DFT results

Crystal & Space group & measured & Method & Result \\
\hline
BaCa2MgO8Si2 & P-3, no. 147 & - & DFT (r2SCAN) & density 4.08 g/cm³; energy above competing phases -8 meV/atom; cohesive energy 6.12 eV/atom \\
HoMn6Sn6 & P6/mmm, no. 191 & - & DFT (r2SCAN) & density 8.02 g/cm³; energy above competing phases 2 meV/atom; states at Fermi level 0.52 per eV per atom \\
VMoF6 & C2/m & - & DFT (r2SCAN) & density 3.85 g/cm³; energy above competing phases 10 meV/atom; cohesive energy 4.87 eV/atom \\
Th3N4 & R-3m & density = 10.5 g/cm³ (rhombohedral, theoretical density) & DFT (r2SCAN) & density 10.50 g/cm³; energy above competing phases -234 meV/atom; cohesive energy 7.12 eV/atom \\